Simulation summary

r²SCAN+rVV10 predicts that KAg₃Te₂ in P321, trigonal has a crystallographic density Dx of 5.72 g cm⁻³, a formation energy with respect to competing phases of 79 meV/atom and a cohesive energy of 2.93 eV per atom.
r²SCAN gives Y4Cu3Al5 in Amm2 a crystallographic density Dx of 5.01 g cm⁻³, a formation energy with respect to competing phases of 64 meV/atom, a cohesive energy of 4.29 eV per atom and a N(EF) of 0.63 per eV per atom.
r²SCAN+rVV10 predicts that NaAlGeO₄ in P2/m, monoclinic has a crystallographic density Dx of 4.42 g cm⁻³ and a cohesive energy of 5.25 eV per atom.
r²SCAN gives TlLaMnO4 in P4/nmm a crystallographic density Dx of 7.28 g cm⁻³, a cohesive energy of 5.18 eV per atom and a N(EF) of 0.01 per eV per atom.
r²SCAN gives RbFe₂O₄ in I4̄, tetragonal a crystallographic density Dx of 3.55 g cm⁻³ and a cohesive energy of 4.66 eV per atom.
r²SCAN predicts that NdMnSbO in P4/nmm, tetragonal has a crystallographic density Dx of 6.68 g cm⁻³ and a formation energy with respect to competing phases of -85 meV/atom.
r²SCAN predicts that lithium hexafluorostannate (Li₂SnF₆) in Fddd, orthorhombic has a crystallographic density Dx of 3.75 g cm⁻³ and a cohesive energy of 4.25 eV per atom.
r²SCAN+rVV10 predicts that Sc(OH)₂Br in Cc, monoclinic has a crystallographic density Dx of 3.20 g cm⁻³, a formation energy with respect to competing phases of 34 meV/atom and a cohesive energy of 4.74 eV per atom.
GGA-PBE gives K₃TaTe₄ in I4̄3m, cubic a crystallographic density Dx of 4.14 g cm⁻³, a formation energy with respect to competing phases of -42 meV/atom and a cohesive energy of 3.33 eV per atom.
r²SCAN+rVV10 predicts that Cs₂CuHg₂O₄ in P2₁/m, monoclinic has a crystallographic density Dx of 6.65 g cm⁻³, a cohesive energy of 2.92 eV per atom and a N(EF) of 0.093 per eV per atom.
GGA-PBE gives Os₇ZnB₂ in P3̄m1, trigonal a crystallographic density Dx of 18.43 g cm⁻³, a formation energy with respect to competing phases of 40 meV/atom, a cohesive energy of 7.30 eV per atom and a N(EF) of 0.49 per eV per atom.
Measurements on BiCrO3 (perovskite, C2/c) find a density of 8.715 g/cm³ (from unit-cell volume). r²SCAN+U predicts that BiCrO3 in R3c has a crystallographic density Dx of 8.58 g cm⁻³ and a formation energy with respect to competing phases of 18 meV/atom.
r²SCAN predicts that SrIr₂ZnIn₂ in P6/mmm, hexagonal has a crystallographic density Dx of 10.40 g cm⁻³, a formation energy with respect to competing phases of 93 meV/atom, a cohesive energy of 4.05 eV per atom and a N(EF) of 0.44 per eV per atom.
r²SCAN predicts that Zn2InGaO5 in P63/mmc has a crystallographic density Dx of 6.22 g cm⁻³, a formation energy with respect to competing phases of 19 meV/atom and a cohesive energy of 4.31 eV per atom.
r²SCAN gives Hf₆NiSi₃ in Amm2, orthorhombic a crystallographic density Dx of 11.29 g cm⁻³, a formation energy with respect to competing phases of 77 meV/atom, a cohesive energy of 6.39 eV per atom and a N(EF) of 0.75 per eV per atom.
r²SCAN predicts that MnMoF₆ in R3̄, rhombohedral has a crystallographic density Dx of 3.91 g cm⁻³ and a cohesive energy of 4.55 eV per atom.
r²SCAN predicts that Au₄Ti₅N₄ in P3̄m1, trigonal has a crystallographic density Dx of 11.03 g cm⁻³, a formation energy with respect to competing phases of 37 meV/atom, a cohesive energy of 5.60 eV per atom and a N(EF) of 0.39 per eV per atom.
GGA-PBE predicts that yttrium pyrogermanate (Y₂Ge₂O₇) in C2/m, monoclinic has a crystallographic density Dx of 4.54 g cm⁻³, a formation energy with respect to competing phases of -35 meV/atom and a cohesive energy of 6.02 eV per atom.
r²SCAN+rVV10 gives Ca₂ScInS₄ in Cmmm, orthorhombic a crystallographic density Dx of 3.36 g cm⁻³, a formation energy with respect to competing phases of 68 meV/atom and a cohesive energy of 4.91 eV per atom.
r²SCAN predicts that CsCu₂F₆ in I4₁/amd, tetragonal has a crystallographic density Dx of 4.67 g cm⁻³, a formation energy with respect to competing phases of -72 meV/atom, a cohesive energy of 3.67 eV per atom and a N(EF) of 0.11 per eV per atom.
r²SCAN+rVV10 predicts that Zr₂CO₂ in P3̄m1, trigonal has a crystallographic density Dx of 6.30 g cm⁻³, a formation energy with respect to competing phases of 136 meV/atom and a cohesive energy of 7.63 eV per atom.
r²SCAN predicts that Li₂Mn₃O(BO₃)₂ in Cc, monoclinic has a crystallographic density Dx of 3.52 g cm⁻³, a formation energy with respect to competing phases of 48 meV/atom and a cohesive energy of 5.46 eV per atom.
r²SCAN+rVV10 predicts that HgBe4S5 in I-4 has a crystallographic density Dx of 4.10 g cm⁻³, a formation energy with respect to competing phases of 46 meV/atom and a cohesive energy of 4.16 eV per atom.
GGA-PBE gives B2 LaZn a crystallographic density Dx of 6.36 g cm⁻³, a formation energy with respect to competing phases of -30 meV/atom, a cohesive energy of 2.99 eV per atom and a N(EF) of 1.07 per eV per atom.